{"formula": "CuIn2S2Se2", "sg": "C2", "case": "As(Se), 1 in 10", "xc": "PET-OMAD-S (machine-learned potential)", "substitution energy [eV]": 1.00}
{"formula": "BaPd2Al intermetallic", "sg": "R-3m", "case": "Pb(Al), 1 in 8", "xc": "PBEsol", "substitution energy [eV]": 1.04}
{"formula": "MAX-phase Ti2GaC", "case": "vanadium on the titanium site, 1 in 16", "xc": "MS-PBEl", "remark": "doubtful: it includes the strain energy of another functional's geometry", "substitution energy [eV]": 0.43}
{"formula": "La2Ir3Ga", "sg": "R-3m", "case": "Pt substituting for Ir, 1 in 12", "xc": "BEEF-vdW", "remark": "doubtful: it includes the strain energy of another functional's geometry", "substitution energy [eV]": -0.57}